Computed values

FeGe₂ (No. 140), at a pressure of 3 GPa | HSE (remark: doubtful) | average volume per atom: 14.5 Å³/atom
La2PtCuGe2 (P-6m2) | LDA | average volume per atom: 21.4 Å³/atom